Computed values

[r2SCAN+rVV10] ordered Ba0.5Ca0.5Te (R-3m), at T = 300 K: lattice thermal conductivity = 4.6 W/(m K), isotopically pure lattice thermal conductivity = 4.7 W/(m K), lattice thermal conductivity in 100 nm grains = 3.3 W/(m K), lattice thermal diffusivity = 4.2 mm²/s, isochoric heat capacity = 1.09 MJ/(m³ K), heat capacity weighted anharmonic linewidth percent of frequency = 1.4